MoCp2 adsorbed on Mo(111) | optB88-vdW//rev-vdW-DF2 (remark: the same calculation in rev-vdW-DF2 missed its lab check) | formation energy (against Mo(s), CH4(g) and H2(g)): 7.70 eV
O interstitial in an amorphous In-Zn mixed oxide (In:Zn = 2:1 by moles of metal), site forming a peroxide O–O dimer in charge state 0, first O bound to In (2.11, 2.23 Å), second to Zn (1.97 Å) and In (2.20 Å), Fermi energy at the conduction band edge, with respect to ½O2 | DD-PBE0 (remark: a learned potential made the glass; not checked against measurements, and a related check on crystals missed; one site in one model) | formation energy (charge 0): 0.70 eV | formation energy (charge -2): -0.59 eV
SiH2Cl adsorbate on (021)-oriented C49 TiSi2 terminated by its Si plane (lattice constants a < c < b) | RPBE//rev-vdW-DF2 (remark: the same calculation in rev-vdW-DF2 missed its lab check) | formation energy (against SiH4(g), HCl(g) and H2(g)): -1.04 eV
CH3NHCCH2 adsorbed on the Co (0001) facet | optB88-vdW//rev-vdW-DF2 (remark: the same calculation in rev-vdW-DF2 missed its lab check) | formation energy (against CH4(g), NH3(g) and H2(g)): 2.67 eV
CH2CHCH2 adsorbed on Ni/Si-terminated NiSi(111) | optB88-vdW//rev-vdW-DF2 (remark: the same calculation in rev-vdW-DF2 missed its lab check) | formation energy (against CH4(g) and H2(g)): 1.16 eV
single N-for-O substitution in an amorphous oxide with cation composition In:Ga:Zn = 2:2:1, mean over sites, EF = Ec, versus ½N2 and ½O2 | HSE06 (relaxed in HSE06) (remark: a learned potential made the glass; not checked against measurements, and a related check on crystals missed) | formation energy (charge +1): 5.64 eV | formation energy (charge 0): 4.69 eV | formation energy (charge -1): 3.86 eV
HCOO adsorbed on W(110) | rev-vdW-DF2 (remark: this method missed its lab check) | formation energy (against H2O(g), CH4(g) and H2(g)): -0.20 eV
CH3CH2CH2C on Si-terminated HfSi(210) (b < c < a setting) | r2SCAN+rVV10//rev-vdW-DF2 (remark: the same calculation in rev-vdW-DF2 missed its lab check) | formation energy (against CH4(g) and H2(g)): 3.05 eV
O vacancy near the interface of SiO2 on Si0.75Ge0.25(001) strained to Si, 0.2 Å into the Si0.75Ge0.25 from interface 2, at a site bonded to 2 Si, Fermi level at the VBM of Si0.75Ge0.25, against O2 molecules | HSE06 (remark: one site in one model; a charge may be bound only by the small cell; not checked against measurements) | formation energy (charge +1): 6.29 eV
COH on MnP-type RhSi(011), Si-terminated, in the b < a < c axis setting | r2SCAN+rVV10//rev-vdW-DF2 (remark: the same calculation in rev-vdW-DF2 missed its lab check) | formation energy (against CH4(g), H2O(g) and H2(g)): 2.78 eV
CH3CHOH adsorbed on the Cu (111) facet | rev-vdW-DF2 (remark: this method missed its lab check) | formation energy (against CH4(g), H2O(g) and H2(g)): 2.29 eV
interstitial H near the interface of amorphous ZrO2 on amorphous Al2O3, 5.8 Å into the amorphous ZrO2 from interface 2, bonded to 1 O at charge +1, bonded to 2 Zr at charge -1, Fermi level at the VBM of amorphous ZrO2, against H2 molecules | r2SCAN (remark: one site in one model; the H stays a proton, with its electrons on the stack's own atoms; not checked against measurements) | formation energy (charge 0): 1.00 eV
AlI4 adsorbed on Al-terminated γ-TiAl(110) | RPBE//rev-vdW-DF2 (remark: the same calculation in rev-vdW-DF2 missed its lab check) | formation energy (against Al(s), HI(g) and H2(g)): -4.08 eV
interstitial Cl in amorphous In-Zn oxide (In:Zn = 1:2), at a site where it rests at charge -1 as a chloride ion, with Cl bonded to In at 2.64 Å, Zn at 2.82 Å, In at 2.89 Å, Fermi level at the conduction band minimum, against ½Cl2 | HISS (remark: a learned potential made the glass; not checked against measurements; one site in one model) | formation energy (charge -1): -1.21 eV
N_O defect in amorphous InGaZnO4, replacing O that was bonded to Zn at 1.92, 1.95 and 2.22 Å and In at 2.09 Å, Fermi energy at the conduction band edge, with respect to ½N2 and ½O2 | HISS (remark: a learned potential made the glass; not checked against measurements, and a related check on crystals missed; a single hole may be bound too weakly; one site in one model) | formation energy (charge 0): 4.78 eV
CH3CH(CH3)NH/NiAl(110) with mixed Al/Ni termination | rev-vdW-DF2 (remark: this method missed its lab check) | formation energy (against CH4(g), NH3(g) and H2(g)): 1.38 eV
substitutional N on the O site in amorphous In-Zn-O (In:Zn = 1:5), O site, host d(O–Zn) = 2.02, 2.04, 2.05 Å and d(O–In) = 2.30 Å, EF = E_CBM, μ = ½E(N2) and ½E(O2) | r2SCAN (remark: a learned potential made the glass; not checked against measurements, and a related check on crystals missed; a single hole may be bound too weakly; one site in one model) | formation energy (charge 0): 4.37 eV
Ta(NH3)Br3 adsorbed on N-terminated ε-TaN(10-11) | optB88-vdW//rev-vdW-DF2 (remark: the same calculation in rev-vdW-DF2 missed its lab check; some starts fell apart, so it may be short-lived) | formation energy (against Ta(s), HBr(g), NH3(g) and H2(g)): -7.40 eV
IrI adsorbed on Si-terminated IrSi(011) (axes b < a < c) | optB88-vdW//rev-vdW-DF2 (remark: the same calculation in rev-vdW-DF2 missed its lab check) | formation energy (against Ir(s), HI(g) and H2(g)): -0.90 eV
oxygen vacancy near the a-HfO2/a-In2O3 interface, depth 6.5 Å in a-In2O3 from interface 2, site with 4 In bonds, Fermi level at the a-In2O3 valence-band maximum, referenced to O2 molecules | r2SCAN (remark: one site in one model; not converged with the cell's size; a lower structure may be missing; not checked against measurements) | formation energy (charge +2): 0.45 eV
COH adsorbed on the Ru (10-11) facet | optB88-vdW//rev-vdW-DF2 (remark: the same calculation in rev-vdW-DF2 missed its lab check) | formation energy (against CH4(g), H2O(g) and H2(g)): 0.56 eV
adsorbed CH3NH on Al-terminated θ-CuAl2(001) | r2SCAN+rVV10//rev-vdW-DF2 (remark: the same calculation in rev-vdW-DF2 missed its lab check) | formation energy (against CH4(g), NH3(g) and H2(g)): -0.38 eV
ZrCl adsorbed on Si-terminated ZrSi2(021) (axes c < a < b) | r2SCAN+rVV10//rev-vdW-DF2 (remark: the same calculation in rev-vdW-DF2 missed its lab check) | formation energy (against Zr(s), HCl(g) and H2(g)): -2.97 eV
an interstitial O2 molecule in amorphous In-Zn oxide (In:Zn = 1:3), at a site beside a void where it rests at charge 0 as a triplet O2 molecule, with O bonded to no metal, and O bonded to Zn at 2.47 Å, Fermi level at the conduction band minimum, against O2 gas | HISS (remark: a learned potential made the glass; not checked against measurements, and a related check on crystals missed; without dispersion; one site in one model) | formation energy (charge 0): 1.21 eV | formation energy (charge -1): 0.21 eV
one added water molecule (whole or as two hydroxyls) in amorphous Ga-Zn oxide (Ga:Zn = 5:1), at a site beside a void where it rests at charge 0 as two hydroxyls, with O bonded to Ga at 1.91 Å, Zn at 2.08 Å, and O bonded to Ga at 1.95 Å, Zn at 2.08 Å, Ga at 2.09 Å, Fermi level at the conduction band minimum, against water vapour | DD-PBE0 (remark: a learned potential made the glass; not checked against measurements, and a related check on crystals missed; without dispersion; one site in one model) | formation energy (charge 0): -0.55 eV
Ti(CH3)Cl adsorbed on the (110) facet of Al3Ti with Al as the terminating layer | r2SCAN+rVV10//rev-vdW-DF2 (remark: the same calculation in rev-vdW-DF2 missed its lab check) | formation energy (against Ti(s), CH4(g), HCl(g) and H2(g)): -1.76 eV
F on O's site in amorphous Ga-Zn oxide (Ga:Zn = 1:5), at an O site originally bonded to Ga at 1.82 Å, Ga at 1.84 Å, Zn at 1.98 Å, Fermi level at the conduction band minimum, against ½F2 and ½O2 | DD-PBE0 (remark: a learned potential made the glass; not checked against measurements; one site in one model; the ion has left its site, so it's more like an interstitial near a neutral vacancy) | formation energy (charge -1): -0.33 eV
interstitial F in amorphous In-Ga-Zn oxide (In:Ga:Zn = 3:1:2), at a site where it rests at charge -1 as a fluoride ion, with F bonded to Zn at 1.94 Å, In at 2.18 Å, Fermi level at the conduction band minimum, against ½F2 | HSE06 (remark: a learned potential made the glass; not checked against measurements; one site in one model) | formation energy (charge -1): -2.86 eV
Mo((CH3)3CN)(N(CH3)2)2 adsorbed on Si-terminated hexagonal MoSi2(10-11) | RPBE//rev-vdW-DF2 (remark: the same calculation in rev-vdW-DF2 missed its lab check) | formation energy (against Mo(s), CH4(g), NH3(g) and H2(g)): 8.83 eV
CHNC(CH3)NC/CoAl(110) with mixed Al/Co termination | RPBE//rev-vdW-DF2 (remark: the same calculation in rev-vdW-DF2 missed its lab check) | formation energy (against CH4(g), NH3(g) and H2(g)): 6.51 eV
CCCCC adsorbed on Si-terminated NiSi2(111) | r2SCAN+rVV10//rev-vdW-DF2 (remark: the same calculation in rev-vdW-DF2 missed its lab check) | formation energy (against CH4(g) and H2(g)): 11.77 eV
F_i in a-In-Ga-Zn-O (In:Ga:Zn = 2:1:2), fluoride site in the -1 state, F–cation distances 2.18 Å (Zn), 2.30 Å (In), 2.45 Å (In), EF at the CB edge, vs. ½F2 | HSE06 (relaxed in HSE06) (remark: a learned potential made the glass; not checked against measurements; one site in one model) | formation energy (charge -1): -2.98 eV